Simulation summary

When a Zn atom (bonded to 4 O; 2.81 Å from the defect) at an O vacancy (charge +2; the missing O was bonded to 3 In and 1 Zn; nearest metals In at 2.1 Å, In at 2.4 Å, In at 2.7 Å, Zn at 2.8 Å and Zn at 3.4 Å) in a-InGaZnO (In:Ga:Zn = 2:1:3) is calculated with HSE06 on r2SCAN geometries (remark: such values missed their lab check; a learned potential made the glass; includes a lasting rearrangement of the glass), the QCC C_Q for Zn-67 is 20.2 MHz.

We ran HSE06 on r2SCAN geometries on a Zn atom (bonded to 4 O; 2.66 Å from the defect) at an O vacancy (charge +2; the missing O was bonded to 1 In, 1 Ga and 1 Zn; nearest metals In at 2.1 Å, Ga at 2.4 Å, Zn at 2.7 Å, Ga at 3.6 Å and Ga at 3.7 Å) in amorphous InGaZnO4 quenched at 3 K/ps (remark: such values missed their lab check; a learned potential made the glass; includes a lasting rearrangement of the glass) and found that its QCC C_Q for Zn-67 is 37.4 MHz.

We ran r2SCAN with semicore states on a Zn atom (bonded to 5 O at 1.93 to 2.24 Å) in amorphous In-Zn oxide (In:Zn = 1:2) (defect-free, quenched sample 7) (remark: such values missed their lab check; a learned potential made the glass) and found that its QCC C_Q for Zn-67 is -28.5 MHz.

We ran LAK on r2SCAN geometries on a Zn atom (bonded to 4 O; 3.69 Å from the defect) at interstitial H (charge -1; as a hydroxyl; nearest metals Ga at 2.3 Å, In at 2.5 Å, Ga at 2.5 Å, In at 2.6 Å and In at 2.9 Å) in a-InGaZnO (In:Ga:Zn = 3:2:1) (remark: such values missed their lab check; a learned potential made the glass; metals trap two of the electrons, and in HSE06 such forms are almost never as stable as charge +1; includes a lasting rearrangement of the glass) and found that its QCC C_Q for Zn-67 is -8.6 MHz.

When a Zn atom (bonded to 4 O at 1.94 to 2.03 Å) (the lower in coupling of 2 such) in non-crystalline Ga-Zn oxide of metal composition Ga:Zn = 1:2 (defect-free, quenched sample 5) is calculated with r2SCAN with semicore states (remark: such values missed their lab check; a learned potential made the glass), the QCC C_Q for Zn-67 is 18.5 MHz.

We ran r2SCAN with semicore states on a Zn atom (bonded to 4 O at 1.95 to 2.07 Å) in non-crystalline In-Zn oxide of metal composition In:Zn = 1:5 (defect-free, quenched sample 5) (remark: such values missed their lab check; a learned potential made the glass) and found that its QCC C_Q for Zn-67 is 26.7 MHz.

When a Zn atom (bonded to 4 O; 3.29 Å from the defect) at an O vacancy holding one H (charge +1; as H on metal; the missing O was bonded to 3 In and 1 Zn; nearest metals Zn at 2.0 Å, In at 2.3 Å, In at 2.4 Å, In at 2.8 Å and In at 2.8 Å) in amorphous In-Ga-Zn oxide (In:Ga:Zn = 5:1:6) is calculated with r2SCAN (remark: such values missed their lab check; a learned potential made the glass), the QCC C_Q for Zn-67 is 20.3 MHz and the asymmetry parameter of the nuclear quadrupole interaction is 0.69.

When a Zn atom (bonded to 4 O; 3.55 Å from the defect) at an O vacancy (charge +2; the missing O was bonded to 3 Ga; nearest metals Ga at 1.8 Å, Ga at 1.8 Å, Ga at 2.3 Å, Zn at 3.3 Å and Zn at 3.4 Å) in non-crystalline Ga-Zn oxide of metal composition Ga:Zn = 1:1 is calculated with HSE06 on r2SCAN geometries (remark: such values missed their lab check; a learned potential made the glass; includes a lasting rearrangement of the glass), the QCC C_Q for Zn-67 is 21.9 MHz.

When a Zn atom (bonded to 4 O; 3.89 Å from the defect) at an O vacancy (charge +2; the missing O was bonded to 1 In, 2 Ga and 1 Zn; nearest metals Ga at 2.1 Å, Ga at 2.3 Å, In at 2.7 Å, Ga at 3.0 Å and Zn at 3.0 Å) in amorphous In-Ga-Zn oxide (In:Ga:Zn = 2:1:1) is calculated with HSE06 on r2SCAN geometries (remark: such values missed their lab check; a learned potential made the glass; includes a lasting rearrangement of the glass), the QCC C_Q for Zn-67 is 21.3 MHz.

When a Zn atom (bonded to 5 O; 2.70 Å from the defect) at an O vacancy holding one H (charge +1; as H on metal; the missing O was bonded to 2 In, 1 Ga and 1 Zn; nearest metals Ga at 1.7 Å, In at 2.2 Å, In at 2.3 Å, Zn at 2.7 Å and Ga at 3.2 Å) in a-InGaZnO (In:Ga:Zn = 3:1:1) is calculated with HSE06 on r2SCAN geometries (remark: such values missed their lab check; a learned potential made the glass; includes a lasting rearrangement of the glass), the QCC C_Q for Zn-67 is -26.7 MHz.

When a Zn atom (bonded to 4 O at 2.00 to 2.06 Å) in non-crystalline In-Zn oxide of metal composition In:Zn = 1:3 (defect-free, quenched sample 7) is calculated with LAK on r2SCAN geometries (remark: such values missed their lab check; a learned potential made the glass), the QCC C_Q for Zn-67 is 33.9 MHz.

When a Zn atom (bonded to 4 O at 1.87 to 2.26 Å) in a-InGaZnO (In:Ga:Zn = 1:4:1) (defect-free, quenched sample 4) is calculated with r2SCAN with semicore states (remark: such values missed their lab check; a learned potential made the glass), the QCC C_Q for Zn-67 is -40.6 MHz.

When a Zn atom (bonded to 4 O; 2.79 Å from the defect) at an O vacancy (charge +2; the missing O was bonded to 1 In and 2 Ga; nearest metals Ga at 2.3 Å, Ga at 2.4 Å, In at 2.6 Å, Zn at 2.8 Å and Ga at 3.1 Å) in amorphous In-Ga-Zn oxide (In:Ga:Zn = 2:3:1) is calculated with HSE06 on r2SCAN geometries (remark: such values missed their lab check; a learned potential made the glass; includes a lasting rearrangement of the glass), the QCC C_Q for Zn-67 is 18.0 MHz.

When a Zn atom (bonded to 4 O; 2.07 Å from the defect) at an O vacancy (charge +2; the missing O was bonded to 1 Ga and 3 Zn; nearest metals Zn at 1.8 Å, Zn at 2.1 Å, Zn at 2.3 Å, Ga at 2.5 Å and Zn at 3.2 Å) in non-crystalline Ga-Zn oxide of metal composition Ga:Zn = 1:5 is calculated with LAK on r2SCAN geometries (remark: such values missed their lab check; a learned potential made the glass), the QCC C_Q for Zn-67 is 35.6 MHz.

We ran LAK on r2SCAN geometries on a Zn atom (bonded to 5 O; to 4 O without the defect; 3.97 Å from the defect) at an O vacancy with one H 2.4 Å away (charge -1; as H on metal; the missing O was bonded to 3 Ga; the metals nearest to the vacant site are Ga at 1.4 Å, Zn at 2.0 Å, Ga at 2.3 Å, Zn at 3.0 Å and Ga at 3.2 Å) in a-InGaZnO (In:Ga:Zn = 1:2:1) (remark: such values missed their lab check; a learned potential made the glass; metals trap two of the electrons, and in HSE06 such forms are almost never as stable as charge +1; the sign means little, as η is near 1) and found that its QCC C_Q for Zn-67 is 32.8 MHz.

When a Zn atom (bonded to 5 O at 2.01 to 2.19 Å) in a-InGaZnO (In:Ga:Zn = 1:3:6) (defect-free, quenched sample 5) is calculated with r2SCAN with semicore states (remark: such values missed their lab check; a learned potential made the glass), the QCC C_Q for Zn-67 is 14.1 MHz.

We ran LAK on r2SCAN geometries on a Zn atom (bonded to 4 O at 1.93 to 1.98 Å) in non-crystalline Ga-Zn oxide of metal composition Ga:Zn = 2:1 (defect-free, quenched sample 6) (remark: such values missed their lab check; a learned potential made the glass) and found that its QCC C_Q for Zn-67 is -15.9 MHz.

We ran r2SCAN on a Zn atom (bonded to 4 O; 2.42 Å from the defect) at interstitial H (charge -1; as a hydroxyl; nearest metals Zn at 2.3 Å, Zn at 2.4 Å, Ga at 2.6 Å, In at 2.6 Å and In at 3.0 Å) in a-InGaZnO (In:Ga:Zn = 1:3:2) (remark: such values missed their lab check; a learned potential made the glass; metals trap two of the electrons, and in HSE06 such forms are almost never as stable as charge +1) and found that its QCC C_Q for Zn-67 is -33.1 MHz and its asymmetry parameter of the nuclear quadrupole interaction is 0.79.

We ran HSE06 on r2SCAN geometries on a Zn atom (bonded to 4 O; 3.65 Å from the defect) at interstitial H (charge +1; as a hydroxyl; nearest metals Ga at 2.5 Å, Ga at 2.6 Å, Ga at 3.1 Å, Ga at 3.4 Å and Ga at 3.5 Å) in non-crystalline Ga-Zn oxide of metal composition Ga:Zn = 5:1 (remark: such values missed their lab check; a learned potential made the glass) and found that its QCC C_Q for Zn-67 is 31.1 MHz.

We ran HSE06 on r2SCAN geometries on a Zn atom (bonded to 4 O; 2.84 Å from the defect) at an O vacancy with one H 3.4 Å away (charge -1; as H on metal; the missing O was bonded to 1 Ga and 3 Zn; the metals nearest to the vacant site are Zn at 1.5 Å, Ga at 1.6 Å, Zn at 2.8 Å, Zn at 3.3 Å and Zn at 3.4 Å) in a-InGaZnO (In:Ga:Zn = 1:1:2) (remark: such values missed their lab check; a learned potential made the glass; metals trap two of the electrons, and in HSE06 such forms are almost never as stable as charge +1) and found that its QCC C_Q for Zn-67 is 18.8 MHz.

When a Zn atom (bonded to 4 O; 2.54 Å from the defect) at interstitial H (charge -1; as a hydroxyl; nearest metals Zn at 2.5 Å, Zn at 2.8 Å, In at 2.8 Å, In at 2.8 Å and Zn at 2.8 Å) in a-InGaZnO (In:Ga:Zn = 5:1:3) is calculated with HSE06 on r2SCAN geometries (remark: such values missed their lab check; a learned potential made the glass; it may ionize in a larger cell; metals trap two of the electrons, and in HSE06 such forms are almost never as stable as charge +1; includes a lasting rearrangement of the glass), the QCC C_Q for Zn-67 is 26.8 MHz.

We ran r2SCAN on a Zn atom (bonded to 3 O; to 4 O without the defect; 1.79 Å from the defect) at an O vacancy holding one H (charge -1; as H on metal; the missing O was bonded to 1 In and 2 Zn; nearest metals Zn at 1.6 Å, Zn at 1.8 Å, In at 1.8 Å, In at 2.8 Å and Zn at 2.8 Å) in a-InGaZnO (In:Ga:Zn = 1:1:4) (remark: such values missed their lab check; a learned potential made the glass; metals trap two of the electrons, and in HSE06 such forms are almost never as stable as charge +1) and found that its QCC C_Q for Zn-67 is 15.3 MHz and its asymmetry parameter of the nuclear quadrupole interaction is 0.32.

When a Zn atom (bonded to 4 O at 1.88 to 2.04 Å) in a-InGaZnO (In:Ga:Zn = 4:1:1) (defect-free, quenched sample 7) is calculated with LAK on r2SCAN geometries (remark: such values missed their lab check; a learned potential made the glass), the QCC C_Q for Zn-67 is 26.7 MHz.

When a Zn atom (bonded to 4 O and 1 H; to 5 O without the defect; 2.15 Å from the defect) at an O vacancy holding one H (charge -1; as H on metal; the missing O was bonded to 2 In and 2 Zn; nearest metals Zn at 1.8 Å, In at 1.8 Å, Zn at 2.3 Å, In at 2.3 Å and Zn at 3.3 Å) in non-crystalline In-Zn oxide of metal composition In:Zn = 2:1 is calculated with HSE06 on r2SCAN geometries (remark: such values missed their lab check; a learned potential made the glass; the structure isn't a minimum in HSE06; it may ionize in a larger cell; metals trap two of the electrons, and in HSE06 such forms are almost never as stable as charge +1), the QCC C_Q for Zn-67 is 24.8 MHz.